Computed values

## AsTeAt in P3m1
r²SCAN shifted to the HSE06 gap + spin-orbit coupling results
refractive index at 589 nm (across c): 4.63
refractive index at 589 nm (along c): 4.96

## BaMg₄Sn₃ in P4/mmm
DFT-r2SCAN results
field gradient Vzz (Ba): 4.87 ×10²¹ V/m²
field gradient's asymmetry (Ba): 0.00
quadrupole coupling size (Ba): 27.8 MHz
highest NQR line (Ba): 13.9 MHz
field gradient Vzz (Mg): 0.25 ×10²¹ V/m²
field gradient's asymmetry (Mg): 0.09